Simulation summary

Compound; Symmetry; Case; Functional; Result; experiment
Y4As3F3; P2/m, #10; -; DFT (PBE); "Hill-averaged shear modulus G_H 22.49 GPa; VRH-averaged elastic modulus E 60.57 GPa"; -
AlN; F-43m; -; MACE-MPA-0+D3(BJ) (machine-learned potential); "Hill-averaged shear modulus G_H 118.3 GPa; VRH-averaged elastic modulus E 299.0 GPa; single-crystal elastic constant C11 300.7 GPa; single-crystal elastic constant C12 165.5 GPa; single-crystal elastic constant C44 172.2 GPa; isotropic Poisson ratio (VRH) 0.263"; "AlN (P63mc): shear modulus 130.8 GPa, Poisson's ratio 0.25 (ceramic, 298 K); AlN (hexagonal, P63mc): Young's modulus 330 GPa"
NiFe2; Fm-3m; -; PET-OMat-S (machine-learned potential); "Hill-averaged shear modulus G_H 2.00 GPa; VRH-averaged elastic modulus E 5.96 GPa; single-crystal elastic constant C11 125.1 GPa; single-crystal elastic constant C12 119.1 GPa; single-crystal elastic constant C44 1.51 GPa"; -
Au2LiLa3O6; C2/m, #12; -; MACE-MPA-0 (machine-learned potential); "Hill-averaged shear modulus G_H 26.57 GPa; VRH-averaged elastic modulus E 71.95 GPa; isotropic Poisson ratio (VRH) 0.354; longitudinal sound velocity v_l (polycrystalline) 4.226 km/s; v_t (polycrystal) 2.009 km/s; Debye characteristic temperature from elastic data 251.2 K"; -
MnV2Si; Fm-3m, #225; -; MACE-MPA-0 (machine-learned potential); "Hill-averaged shear modulus G_H 20.42 GPa; VRH-averaged elastic modulus E 58.99 GPa; single-crystal elastic constant C11 188.4 GPa; single-crystal elastic constant C12 170.8 GPa; single-crystal elastic constant C44 35.46 GPa; isotropic Poisson ratio (VRH) 0.444"; -
La2SrP2Cl2; Cc, #9; -; PET-MAD-S 1.6 (machine-learned potential); "Hill-averaged shear modulus G_H 21.27 GPa; VRH-averaged elastic modulus E 54.36 GPa; isotropic Poisson ratio (VRH) 0.278; longitudinal sound velocity v_l (polycrystalline) 3.958 km/s; v_t (polycrystal) 2.196 km/s; Debye characteristic temperature from elastic data 243.3 K"; -
Hg8NaK3; P3m1, #156; -; PET-OMat-S (machine-learned potential); "Hill-averaged shear modulus G_H 5.64 GPa; VRH-averaged elastic modulus E 14.96 GPa; single-crystal elastic constant C11 22.45 GPa; single-crystal elastic constant C12 8.55 GPa; single-crystal elastic constant C13 11.77 GPa; single-crystal elastic constant C33 20.91 GPa"; -
Pt4GeSi3; Pm, #6; -; MACE-MPA-0 (machine-learned potential); "Hill-averaged shear modulus G_H 60.95 GPa; VRH-averaged elastic modulus E 164.5 GPa"; -
hexagonal cadmium(II) telluride; -; -; r2SCAN meta-GGA; "Hill-averaged shear modulus G_H 13.66 GPa; VRH-averaged elastic modulus E 36.80 GPa; single-crystal elastic constant C11 59.49 GPa; single-crystal elastic constant C12 32.89 GPa; single-crystal elastic constant C13 27.07 GPa"; "CdTe (F-43m): shear modulus 14 GPa (polycrystal, 298 K); CdTe (zincblende, F-43m): Young's modulus 37 GPa"
AuInSb2; P3m1, #156; -; PET-OMat-S (machine-learned potential); "Hill-averaged shear modulus G_H 6.90 GPa; VRH-averaged elastic modulus E 19.64 GPa; single-crystal elastic constant C11 50.36 GPa; single-crystal elastic constant C12 38.69 GPa; single-crystal elastic constant C13 35.74 GPa; single-crystal elastic constant C33 69.97 GPa"; -
TaNbRu6; P4/mmm; -; PET-OMat-S (machine-learned potential); "Hill-averaged shear modulus G_H 114.9 GPa; VRH-averaged elastic modulus E 299.4 GPa; single-crystal elastic constant C11 351.8 GPa; single-crystal elastic constant C12 204.3 GPa; single-crystal elastic constant C13 204.1 GPa; single-crystal elastic constant C33 351.7 GPa"; -
PbSnNCl; R3m; -; PET-MAD-S 1.6 (machine-learned potential); "Hill-averaged shear modulus G_H 13.60 GPa; VRH-averaged elastic modulus E 35.89 GPa; single-crystal elastic constant C11 62.41 GPa; single-crystal elastic constant C12 32.55 GPa; single-crystal elastic constant C13 21.21 GPa; single-crystal elastic constant C33 38.36 GPa"; -
Eu2OSe; R-3m; -; SevenNet-0 (machine-learned potential); "Hill-averaged shear modulus G_H 21.15 GPa; VRH-averaged elastic modulus E 57.10 GPa; single-crystal elastic constant C11 86.15 GPa; single-crystal elastic constant C12 63.78 GPa; single-crystal elastic constant C13 43.53 GPa; single-crystal elastic constant C33 96.69 GPa"; -
Cu3Au3Li4Ge2; Cm, #8; -; PET-MAD-S 1.6 (machine-learned potential); "Hill-averaged shear modulus G_H 30.62 GPa; VRH-averaged elastic modulus E 81.19 GPa"; -
rhombohedral graphite (carbon); R-3m, #166; input structure in space group C2/m; GFN1-xTB (tight binding); "Hill-averaged shear modulus G_H 110.1 GPa; VRH-averaged elastic modulus E 274.4 GPa; total energy with respect to the diamond structure 212.2 meV atom⁻¹; isotropic Poisson ratio (VRH) 0.246"; C (diamond, Fd-3m): shear modulus 535 GPa (Voigt-Reuss-Hill average), Young's modulus 1141 GPa, Poisson's ratio 0.069 (CVD diamond)
TiNbHf2Si4; Pm, #6; -; SevenNet-0 (machine-learned potential); "Hill-averaged shear modulus G_H 61.93 GPa; VRH-averaged elastic modulus E 164.0 GPa"; -
SrFe2TiO6; R3; -; MACE-MPA-0 (machine-learned potential); "Hill-averaged shear modulus G_H 57.25 GPa; VRH-averaged elastic modulus E 152.8 GPa; single-crystal elastic constant C11 261.7 GPa; single-crystal elastic constant C12 130.4 GPa; single-crystal elastic constant C13 95.47 GPa; single-crystal elastic constant C33 230.5 GPa"; -
Zn2STe; P3m1, #156; -; PET-OMat-S+D3(BJ) (machine-learned potential); "Hill-averaged shear modulus G_H 22.47 GPa; VRH-averaged elastic modulus E 59.86 GPa; single-crystal elastic constant C11 93.43 GPa; single-crystal elastic constant C12 48.90 GPa; single-crystal elastic constant C13 33.64 GPa; single-crystal elastic constant C33 115.4 GPa"; -
SrBaF4; Fd-3m, #227; -; SevenNet-0+D3(BJ) (machine-learned potential); "Hill-averaged shear modulus G_H 23.70 GPa; VRH-averaged elastic modulus E 62.92 GPa; highest zone-center phonon frequency of the computed cell 322.0 cm-1; configurational energy (R-3m ordering taken as zero) 0.563 meV atom⁻¹; isotropic Poisson ratio (VRH) 0.327; longitudinal sound velocity v_l (polycrystalline) 4.533 km/s"; -
InVScC; P-6m2, #187; -; PET-OMat-S (machine-learned potential); "Hill-averaged shear modulus G_H 64.62 GPa; VRH-averaged elastic modulus E 160.3 GPa; single-crystal elastic constant C11 199.3 GPa; single-crystal elastic constant C12 68.79 GPa; single-crystal elastic constant C13 48.89 GPa; single-crystal elastic constant C33 195.6 GPa"; -
BiVO4; Pbcn; -; DFT (PBE); "Hill-averaged shear modulus G_H 31.74 GPa; VRH-averaged elastic modulus E 83.42 GPa"; -
Cu2Ni2Ru; I4/mmm, #139; -; PET-OMat-S (machine-learned potential); "Hill-averaged shear modulus G_H 65.71 GPa; VRH-averaged elastic modulus E 176.5 GPa; single-crystal elastic constant C11 280.0 GPa; single-crystal elastic constant C12 144.1 GPa; single-crystal elastic constant C13 157.0 GPa; single-crystal elastic constant C33 222.4 GPa"; -
Zn2CdMg3O6; Cm, #8; -; MACE-MPA-0 (machine-learned potential); "Hill-averaged shear modulus G_H 37.23 GPa; VRH-averaged elastic modulus E 100.6 GPa"; -
Co3GaSnS2; R-3m; -; PET-OMat-S (machine-learned potential); "Hill-averaged shear modulus G_H 64.44 GPa; VRH-averaged elastic modulus E 161.3 GPa; single-crystal elastic constant C11 207.2 GPa; single-crystal elastic constant C12 64.01 GPa; single-crystal elastic constant C13 55.52 GPa; single-crystal elastic constant C33 210.3 GPa"; -
Al2BiScO6; P4/mmm, #123; -; MACE-MPA-0 (machine-learned potential); "Hill-averaged shear modulus G_H 104.2 GPa; VRH-averaged elastic modulus E 265.2 GPa; single-crystal elastic constant C11 309.6 GPa; single-crystal elastic constant C12 141.2 GPa; single-crystal elastic constant C13 129.9 GPa; single-crystal elastic constant C33 327.0 GPa"; -
RuPdSi2; P21/m, #11; -; PET-OMat-S (machine-learned potential); "Hill-averaged shear modulus G_H 81.95 GPa; VRH-averaged elastic modulus E 211.6 GPa"; -
BiSbSe3; R3m, #160; -; SevenNet-l3i5+D3(BJ) (machine-learned potential); "Hill-averaged shear modulus G_H 17.72 GPa; VRH-averaged elastic modulus E 46.13 GPa; single-crystal elastic constant C11 73.67 GPa; single-crystal elastic constant C12 30.27 GPa; single-crystal elastic constant C13 28.52 GPa; single-crystal elastic constant C33 41.78 GPa"; -
TiSiO4; Cmmm; -; MACE-MPA-0 (machine-learned potential); "Hill-averaged shear modulus G_H 153.7 GPa; VRH-averaged elastic modulus E 382.3 GPa; isotropic Poisson ratio (VRH) 0.244; longitudinal sound velocity v_l (polycrystalline) 10.41 km/s; v_t (polycrystal) 6.061 km/s; Debye characteristic temperature from elastic data 953.4 K"; -
BiCdMg2Cl3; P4/mmm, #123; -; DFT (PBE); "Hill-averaged shear modulus G_H 21.26 GPa; VRH-averaged elastic modulus E 54.15 GPa; single-crystal elastic constant C11 72.58 GPa; single-crystal elastic constant C12 18.02 GPa; single-crystal elastic constant C13 22.80 GPa; single-crystal elastic constant C33 88.22 GPa"; -
diamond-cubic Ge; Fd-3m; -; DFT-LDA; "Hill-averaged shear modulus G_H 55.66 GPa; VRH-averaged elastic modulus E 133.2 GPa; relative energy E_rel (reference: P43212 structure) -137.9 meV atom⁻¹; isotropic Poisson ratio (VRH) 0.197; theoretical Vickers hardness (H_v, empirical model) 8.404 GPa"; shear modulus 53.82 GPa (cubic, 298 K), Young's modulus 131.9 GPa (298 K), Poisson's ratio 0.278 (close to -s12/s11, cube-axis value), Knoop hardness 750 kgf/mm²
NiPdCoFe; P4mm, #99; -; EAM (force field); "Hill-averaged shear modulus G_H 47.17 GPa; VRH-averaged elastic modulus E 129.4 GPa; single-crystal elastic constant C11 177.8 GPa; single-crystal elastic constant C12 159.4 GPa; single-crystal elastic constant C13 158.8 GPa; single-crystal elastic constant C33 202.8 GPa"; -
Al3BiO6; R3, #146; -; MACE-MPA-0 (machine-learned potential); "Hill-averaged shear modulus G_H 83.53 GPa; VRH-averaged elastic modulus E 215.5 GPa; single-crystal elastic constant C11 320.0 GPa; single-crystal elastic constant C12 132.9 GPa; single-crystal elastic constant C13 84.98 GPa; single-crystal elastic constant C33 298.9 GPa"; -